First-principles data

ullmannite-type IrSbSe, Fe at the Ir position, 1 in 8 | HSE06 | calculated largest Eg near the Fermi energy: 1.210 eV | calculated electronic gap between occupied and empty levels: 1.210 eV | total spin magnetic moment of the cell: 1 μB | maximum atom-resolved spin moment: 1.855 μB
Mg2CdZnTe4 in I-42m, Sb substituting for Cd, 1 in 4 | TASK (remark: doubtful) | total spin magnetic moment of the cell: 1.007 μB
tetragonal NiAuSn4 in P4/mmm | r2SCAN | DOS within ~0.4 eV of EF: 0.422 states/eV per atom
ScCoH3 in Cmcm, (100) surface, 3.4 Å film | r2SCAN | E_vac − E_CBM: 2.54 eV
tetragonal BaIrNiAs2 in I-4m2 | r2SCAN-L (remark: doubtful: it includes the strain energy of another functional's geometry) | E_f: -0.66 eV atom⁻¹
MgY3N, (10-10) film, about 8 Å thick ({211} on the underlying cubic axes), with Sc for the outermost Y | HSE06 | calculated bandgap energy: 0.00 eV
cubic Fe13Sn3 in Pm-3m | PBEsol+DMFT | maximum long-time d-shell magnetic moment in the paramagnetic phase: 2.531 μB | largest instantaneous d-shell magnetic moment: 2.716 μB
InSeO3F in P21/m, (100) surface, 8.4 Å film | r2SCAN+rVV10 | E_vac − E_CBM: 4.61 eV